First-principles data

LDA run on Au3Ge (Pm-3m) finished: formation energy from the elements = 0.08 eV per atom
AM05 run on Au3C6LiNa2 (R32) finished: computed lowest direct band-gap energy E_dir = 2.022 eV
r2SCAN-L run on CaCu2GaY (Imm2) finished: electronic DOS in a window of about ±0.2 eV centered on the Fermi energy = 0.476 states/eV per atom
HSE06 run on Pb2SSe4Te3Zn6 (Fmm2) finished: volume per atom = 28.2 Å³ per atom
r2SCAN run on In2SnTe (Pmn21) finished: computed energy band gap = 0.00 eV
GW (G₀W₀@PBEsol) run on C4HN5 (P21/c), +1% uniaxial strain along [100] finished: computed lowest direct band-gap energy E_dir = 6.627 eV
OFR2 run on orthorhombic SiP (Cmc21) (remark: doubtful: it includes the strain energy of another functional's geometry) finished: formation energy from the elements = -0.15 eV per atom [measured: formation enthalpy -62 kJ/mol (298 K, relative to white phosphorus)]
PBEsol run on Br6CdTi (R-3) finished: formation energy from the elements = -1.16 eV per atom
PBE0-1/3 run on As2Mg2O7 (P-1) finished: computed energy band gap = 6.90 eV
PET-MAD-S 1.6 (machine-learned potential) run on Ba2InO6W (Fm-3m) finished: lowest zone-centre optic mode frequency (negative when imaginary) = 76.87 cm⁻¹
r2SCAN run on Co3Ga2Nb4Ni3 (Pm) finished: electronic DOS in a window of about ±0.4 eV centered on the Fermi energy = 1.093 states/eV per atom
PBEsol run on CoGaLaSi (Cmcm), at the lattice parameters of LaPtGaSi finished: electronic DOS in a window of about ±0.2 eV centered on the Fermi energy = 0.927 states/eV per atom